Calculated properties

Formula	Case	Functional	Remark	E$_B$(Hf 4f7/2) (adsorbate-free surface E$_{vac}$ = 0, calibrated to one experimental line) [eV]
hydroxylated monoclinic HfO2(-111), with 2.3 terminal OH and 2.3 bridging OH per nm²	Hf atom (in C4H12HfN2; bonded to 2 N, and to 4 O of the surface) of the adsorbed product of the step O-H* + O-Hf(NMe2)3* → (O)2Hf(NMe2)2* + HNMe2 (earlier: Hf(NMe2)4 binds at O-H and loses NMe2 as HNMe2), coverage 0.76 per nm²	HSE06 ΔSCF on r2SCAN+rVV10 geometries	its lab check passed, but had no case like this; its calibration, in a metal, may not carry over; the product may have lower forms; less sure for a transition metal in a compound	20.31